{"compound": "orthorhombic Pd5 Sn1", "space_group": "Pmmn, #59", "method": "r2SCAN", "volume [Å³/atom]": 15.6}
{"compound": "tetragonal Cd1 K2 Se4 Si1", "space_group": "I-42m, #121", "method": "HSE06", "volume [Å³/atom]": 32.4}
{"compound": "tetragonal Al4 Ir4 Mn2 Ni1 Pt1 Ti4", "space_group": "I-42m, #121", "method": "PBEsol", "volume [Å³/atom]": 13.5}
{"compound": "trigonal I1 O6 Sr1 Tl1", "space_group": "P312, #149", "system": "-2% uniaxial strain along [1-100]", "method": "PBEsol", "volume [Å³/atom]": 15.2}
{"compound": "trigonal Ag4 Au3 Cu2 Sb3", "space_group": "P3m1, #156", "method": "HSE06", "volume [Å³/atom]": 19.3}
{"compound": "monoclinic Ag3 Cu2 Pd2", "space_group": "Cm, #8", "system": "+2% biaxial strain in the (010) plane", "method": "PBEsol", "volume [Å³/atom]": 14.6}
{"compound": "C8H8OSe2", "space_group": "P-1", "system": "at 2 GPa", "method": "r²SCAN+rVV10", "volume [Å³/atom]": 9.6}
{"compound": "tetragonal Pd5 Rh3", "space_group": "I-4m2, #119", "method": "BEEF-vdW", "volume [Å³/atom]": 15.2}
{"compound": "orthorhombic C3 Ge4 Si1", "space_group": "Pmm2, #25", "system": "at 2 GPa", "method": "r²SCAN+rVV10", "volume [Å³/atom]": 16.4}
{"compound": "orthorhombic Nb1 Ru3 Ta1", "space_group": "Cmcm, #63", "method": "r2SCAN", "volume [Å³/atom]": 15.7}
{"compound": "trigonal S2 Se2 Sn1 W1", "space_group": "P-3m1, #164", "method": "vdW-DF3-opt1", "volume [Å³/atom]": 21.4}
{"compound": "orthorhombic Cl2 O1 Ru1", "space_group": "Immm, #71", "system": "at 4 GPa", "method": "optB88-vdW", "volume [Å³/atom]": 17.0}